the reactant-complex minimum on the gas-phase potential energy surface for the protolysis InCl3 + (CH3)2NNH2 → In(CH3N(CH3)NH)Cl2 + HCl (singlet spin state) was studied in PBE0-D3(BJ)//ωB97X-D3(BJ) (remark: not checked against measurements), where its enthalpy at 298 K relative to the separated reactants equals -139.0 kJ/mol. Within r²SCAN-D4//ωB97X-D3(BJ), the reactant-complex minimum on the gas-phase potential energy surface for the oxidative addition RhCl(CO)2 + PH3 → RhH(PH2)Cl(CO)2 (singlet spin state) (remark: not checked against measurements) is found to have an enthalpy at 298 K relative to the separated reactants of -143.3 kJ/mol. the product complex of the gas-phase ligand exchange SiHCl2CH3 + Al(CH3)3 → SiHCl(CH3)2 + Al(CH3)2Cl (singlet) was studied in ωB97M-V//ωB97X-D3(BJ) (remark: not checked against measurements), where its enthalpy at 298 K relative to the separated reactants equals -125.2 kJ/mol. the reactant complex (RC) of the protolysis MoF5(g) + N2H4(g) → Mo(NH2NH)F4(g) + HF(g) (multiplicity = 2) was studied in ωB97M-V//ωB97X-D3(BJ) (remark: not checked against measurements), where its enthalpy at 298 K relative to the separated reactants equals -140.8 kJ/mol. the reactant complex of the gas-phase protolysis Al(N(CH3)2)3 + CH3SH → Al(N(CH3)2)2(CH3S) + HN(CH3)2 (singlet) was studied in PBE0-D3(BJ)//ωB97X-D3(BJ) (remark: not checked against measurements), where its enthalpy at 298 K relative to the separated reactants equals -49.3 kJ/mol. Within r²SCAN-D4//ωB97X-D3(BJ), the post-reactive complex for Ga(CH3)2F + Al(CH3)3 → Ga(CH3)3 + Al(CH3)2F (ligand exchange, gas phase) (singlet spin state) (remark: not checked against measurements) is found to have an enthalpy at 298 K relative to the separated reactants of -154.3 kJ/mol. the reactant complex (RC) of the protolysis Ta(CH3)3Cl2(g) + HBr(g) → Ta(CH3)2BrCl2(g) + CH4(g) (singlet spin state) was studied in r²SCAN-D4//ωB97X-D3(BJ) (remark: not checked against measurements), where its enthalpy at 298 K relative to the separated reactants equals -9.8 kJ/mol. the pre-reactive complex for gas-phase ligand exchange between Pt(CH2CHCH2)2 and Si2H6 to form PtH(CH2CHCH2) and CH2CHCH2SiH2SiH3 (singlet spin state) was studied in PW6B95-D3(BJ)//ωB97X-D3(BJ) (remark: not checked against measurements), where its enthalpy at 298 K relative to the separated reactants equals -38.2 kJ/mol. Within ωB97M-V//ωB97X-D3(BJ), the pre-reaction complex of the gas-phase protonolysis Hf(N(CH3)2)4 + CH3OH → Hf(N(CH3)2)3(CH3O) + HN(CH3)2 (singlet spin state) (remark: not checked against measurements) is found to have an enthalpy at 298 K relative to the separated reactants of -48.8 kJ/mol. Within PBE0-D3(BJ)//ωB97X-D3(BJ), the product complex for the gas-phase protonolysis reaction Al(CH3)2Cl + HBr → Al(CH3)2Br + HCl (singlet spin state) (remark: not checked against measurements) is found to have an enthalpy at 298 K relative to the separated reactants of -30.6 kJ/mol. the reactant-complex minimum on the gas-phase potential energy surface for the protolysis ScBr3 + HN(CH3)2 → Sc(N(CH3)2)Br2 + HBr (singlet spin state) was studied in PBE0-D3(BJ)//ωB97X-D3(BJ) (remark: not checked against measurements), where its enthalpy at 298 K relative to the separated reactants equals -176.5 kJ/mol. Within ωB97M-V//ωB97X-D3(BJ), an intermediate of the gas-phase ligand exchange MoO2I2 + BCl3 → MoO2ClI + BCl2I (singlet, with both the old and the new bonds) (remark: not checked against measurements) is found to have an enthalpy at 298 K relative to the separated reactants of 43.1 kJ/mol. the product complex of the gas-phase reaction Al(CH3CH(CH3)O)(CH3)2 + SiCl(OSiH3)3 → Al(CH3CH(CH3)O)(CH3)Cl + Si(CH3)(OSiH3)3 (singlet; second reactant: a molecular model of a chloride; surface modeled: silica) was studied in PW6B95-D3(BJ)//ωB97X-D3(BJ) (remark: not checked against measurements), where its enthalpy at 298 K relative to the separated reactants equals -193.7 kJ/mol. the pre-reactive complex for gas-phase ligand exchange between MoO2Br2 and In(CH3)3 to form MoO2(CH3)Br and In(CH3)2Br (singlet spin state) was studied in ωB97M-V//ωB97X-D3(BJ) (remark: not checked against measurements), where its enthalpy at 298 K relative to the separated reactants equals -25.7 kJ/mol. Within PBE0-D3(BJ)//ωB97X-D3(BJ), the reactant complex (RC) of the protolysis RhCl(CO)2(g) + PH3(g) → Rh(PH2)(CO)2(g) + HCl(g) (singlet spin state) (remark: not checked against measurements) is found to have an enthalpy at 298 K relative to the separated reactants of -147.1 kJ/mol. an intermediate of the gas-phase protolysis Pt(MeCp)(CH3)2I + HI → Pt(MeCp)(CH3)I2 + CH4 (spin singlet, having only the reactant's Pt-C and the product's H-C among the reacting bonds) was studied in PBE0-D3(BJ)//ωB97X-D3(BJ) (remark: not checked against measurements), where its enthalpy at 298 K relative to the separated reactants equals 79.0 kJ/mol. Within r²SCAN-D4//ωB97X-D3(BJ), the pre-reaction complex for the gas-phase abstraction reaction Nb(CH3)3Cl2 + NH2 → Nb(CH2)(CH3)2Cl2 + NH3 (multiplicity = 2) (remark: not checked against measurements) is found to have an enthalpy at 298 K relative to the separated reactants of -53.9 kJ/mol. Within r²SCAN-D4//ωB97X-D3(BJ), the reactant-complex minimum on the gas-phase potential energy surface for the oxidative addition RhH(PF3)3 + NH3 → RhH2(NH2)(PF3)3 (singlet spin state) (remark: not checked against measurements) is found to have an enthalpy at 298 K relative to the separated reactants of -93.4 kJ/mol. an intermediate in the gas-phase oxidative addition of N2H4 to RuCl4 to give Ru(NH2)2Cl4 (total spin 0, having both the existing and the new bonds) was studied in PW6B95-D3(BJ)//ωB97X-D3(BJ) (remark: not checked against measurements; a ground state's spin is unsure; spin-contaminated), where its enthalpy at 298 K relative to the separated reactants equals -112.4 kJ/mol. Within PBE0-D3(BJ)//ωB97X-D3(BJ), an intermediate in the gas-phase ligand-exchange reaction Ga(C2H5)3 + In(CH3)3 → Ga(C2H5)2(CH3) + In(C2H5)(CH3)2 (2S+1 = 1, bonds present: old and new, off-path structure) (remark: not checked against measurements) is found to have an enthalpy at 298 K relative to the separated reactants of -30.1 kJ/mol. Within ωB97M-V//ωB97X-D3(BJ), the reactant complex of the gas-phase abstraction Ti(CH3CH(CH3)O)4 + OH → Ti(CH3CH(CH3)O)3(CH3C(CH3)O) + H2O (multiplicity = 2) (remark: not checked against measurements) is found to have an enthalpy at 298 K relative to the separated reactants of -28.0 kJ/mol. Within PW6B95-D3(BJ)//ωB97X-D3(BJ), the post-reactive complex for GeH4 + Al(CH3)2Cl → GeH3Cl + AlH(CH3)2 (ligand exchange, gas phase) (singlet spin state) (remark: not checked against measurements) is found to have an enthalpy at 298 K relative to the separated reactants of 66.7 kJ/mol. the reactant complex of the gas-phase protolysis Ta(NH2)2Br3 + NH3 → Ta(NH2)3Br2 + HBr (singlet) was studied in PBE0-D3(BJ)//ωB97X-D3(BJ) (remark: not checked against measurements), where its enthalpy at 298 K relative to the separated reactants equals -103.5 kJ/mol. Within ωB97M-V//ωB97X-D3(BJ), the reactant complex of the gas-phase ligand exchange TaI5 + Al(N(CH3)2)3 → Ta(N(CH3)2)I4 + Al(N(CH3)2)2I (singlet spin state) (remark: not checked against measurements) is found to have an enthalpy at 298 K relative to the separated reactants of -34.8 kJ/mol. the product complex of the gas-phase silylation Pt(CH3)2(cod) + Si2Cl6 → Pt(SiCl3)(CH3)(cod) + SiCl3CH3 (singlet; cod: 1,5-cyclooctadiene) was studied in PBE0-D3(BJ)//ωB97X-D3(BJ) (remark: not checked against measurements), where its enthalpy at 298 K relative to the separated reactants equals -176.5 kJ/mol. Within PBE0-D3(BJ)//ωB97X-D3(BJ), the reactant-complex minimum on the gas-phase potential energy surface for the protolysis RhCl(PF3)2 + (CH3)3CNH2 → Rh((CH3)3CNH)(PF3)2 + HCl (singlet spin state) (remark: not checked against measurements) is found to have an enthalpy at 298 K relative to the separated reactants of -166.9 kJ/mol. the reactant complex of the gas-phase silylation Cu(dmap)2 + SiHCl3 → Cu(SiCl3)(dmap) + Hdmap (doublet; Hdmap: 1-dimethylamino-2-propanol, dmap: 1-dimethylamino-2-propoxide) was studied in PW6B95-D3(BJ)//ωB97X-D3(BJ) (remark: not checked against measurements), where its enthalpy at 298 K relative to the separated reactants equals -27.3 kJ/mol. Within PBE0-D3(BJ)//ωB97X-D3(BJ), the reactant-complex minimum on the gas-phase potential energy surface for the oxidative addition Mo(CH2CHCHCH2)2 + HCl → MoH(CH2CHCHCH2)2Cl (in the S = 1 spin state) (remark: not checked against measurements) is found to have an enthalpy at 298 K relative to the separated reactants of -11.5 kJ/mol. Within PW6B95-D3(BJ)//ωB97X-D3(BJ), an intermediate in the gas-phase ligand-exchange reaction WOF4 + BCl3 → WOClF3 + BCl2F (total spin 0, having both the existing and the new bonds) (remark: not checked against measurements) is found to have an enthalpy at 298 K relative to the separated reactants of 4.9 kJ/mol. Within ωB97M-V//ωB97X-D3(BJ), the product complex of the gas-phase ligand exchange Pt(acac)2 + Al(CH3)2Cl → Pt(acac)Cl + Al(acac)(CH3)2 (singlet; acac: acetylacetonate) (remark: not checked against measurements) is found to have an enthalpy at 298 K relative to the separated reactants of -146.4 kJ/mol. the reactant complex of the gas-phase ligand exchange WO2Cl2 + Al(N(CH3)2)3 → WO2(N(CH3)2)Cl + Al(N(CH3)2)2Cl (singlet spin state) was studied in PBE0-D3(BJ)//ωB97X-D3(BJ) (remark: not checked against measurements), where its enthalpy at 298 K relative to the separated reactants equals -164.1 kJ/mol. the reactant complex of the gas-phase protolysis Ti(N(CH3)2)3Cp + CH3OH → Ti(N(CH3)2)2(CH3O)Cp + HN(CH3)2 (singlet spin state) was studied in PBE0-D3(BJ)//ωB97X-D3(BJ) (remark: not checked against measurements), where its enthalpy at 298 K relative to the separated reactants equals -29.1 kJ/mol.